Computed values

| Formula | Space group | Functional | Volume [Å³ per atom] |
|---|---|---|---|
| CuZn2GaSe4 | I-4 | r²SCAN | 22.3 |
| orthorhombic CdNiCrO4 | Imma | r2SCAN+U | 11.3 |
| hexagonal LiCo6Ge2Si2P2 | P6/mmm | GGA-PBE | 11.9 |
| trigonal MnRuF7 | P3m1 | r2SCAN+U | 15.7 |